DFT results

Formula	Space group	Method	Result
monoclinic Ga3InPt	No. 11	r2SCAN	imaginary dielectric function ε2 (interband only) at 0.5 eV 78; imaginary dielectric function ε2 (interband only) at 0.75 eV 57; imaginary dielectric function ε2 (interband only) at 1 eV 57; imaginary dielectric function ε2 (interband only) at 1.25 eV 58; imaginary dielectric function ε2 (interband only) at 1.5 eV 47; imaginary dielectric function ε2 (interband only) at 2 eV 30
tetragonal Zn2Pd2Ca	No. 139	r2SCAN	unscreened free-carrier plasma energy ħω_p 4.71 eV; lowest principal unscreened plasma frequency 3.61 eV; lowest plasmon energy 10.40 eV; plasmonic quality factor −ε1/ε2 at 633 nm 1.1; solar absorptance of an opaque sample 29 %; visible light transmittance of a 10 nm film 39 %
hexagonal Y10Ge3Sb3	No. 189	r2SCAN	lightness (L*) 71; colour parameter a* 6; CIELAB b* -1; colour coordinate C* (CIELAB) 6
monoclinic LiXe3F12As	No. 4	r2SCAN+rVV10	electron effective mass at 20° from [10−1] 2.0 m₀; electron effective mass at 20° from [101] 2.6 m₀; conduction-band effective mass along b 24 m₀